Simulation summary

compound, space group, theory, calculated Eg^G₀W₀ [eV]
Cd10P2O4S9F4, #82, G0W0 from r²SCAN, 2.58